According to transition-state theory on r²SCAN+rVV10, the reaction O-H* + Ru(EtCp)2 → O-Ru(EtCp)* + EtCpH (Ru(EtCp)2 = bis(ethylcyclopentadienyl)ruthenium) at a full inhibitor layer of trimethoxy(phenyl)silane (bound by SiPh(OMe)3 + H* → SiC8H11O2* + CH4O; 2.1 per nm²), less one molecule per cell, on a-SiO2 slab with 4.1 surface OH per nm² (surface cell area 1.45 nm², p = 10 Pa) (remark: not checked against measurements; one patch of a glass that a learned potential made; the reference layer relaxed to a lower form; the slab has a lower form; with estimated vibrations) has a log10(k_des/s⁻¹) of the gaseous product at 250 °C of -0.5 and a log10 of the forward turnover frequency in s⁻¹ at 250 °C, neglecting the reverse reaction of -11.3.

According to transition-state theory on r²SCAN+rVV10, the reaction [C4H11O3Si]* + Ru(tmm)(CO)3 → [C4H11O3Si]Ru(tmm)(CO)2* + CO (Ru(tmm)(CO)3 = tricarbonyl(trimethylenemethane)ruthenium) at a full inhibitor layer of butyltrihydroxysilane (bound by Si(nBu)(OH)3 + NH2* → SiC4H11O3* + NH3; 3.4 per nm²) on non-crystalline Si3N4 with 4.3 surface NH2 and 4.3 surface NH per square nanometer (surface cell area 1.16 nm², p = 10 Pa) (remark: not checked against measurements; its edge-sharing tetrahedra may be unusually reactive; one patch of a glass that a learned potential made; the slab has a lower form; with estimated vibrations) has a log10(k_des/s⁻¹) of the gaseous product at 250 °C of 12.8 and a log10 of the reaction probability per impingement at T = 250 °C of -19.9.